According to optB88-vdW, ordered VTa₀.₅Nb₀.₅O₄ (C2/m, no. 12) has a formation energy of -2.96 eV per atom.
According to PET-MAD-S 1.6 (machine-learned potential), LiMgF₃ (Pm3̄m, no. 221) has a formation energy of -3.03 eV per atom.